compound, symmetry, functional, result
GaSrAs, "P3m1, #156", BEEF-vdW, lowest q = 0 optical phonon frequency ν_opt (minus sign if imaginary) 109.6 cm^-1
TiIrHgAl, F-43m, PET-MAD-S 1.6 (machine-learned potential), formation energy from the elements -0.4 eV/atom
SnAuNi₂, "Cmcm, #63", r²SCAN, dimensionless electron–phonon coupling λel-ph 0.332; mean free path le of conduction electrons at room temperature 7.381 nm
Ge₂Bi₂STe₄, "R3m, #160", r2SCAN+rVV10, lattice constant a 4.185 Å; c 53.18 Å; ρ 6.828 g/cc; mean NN distance 2.902 Å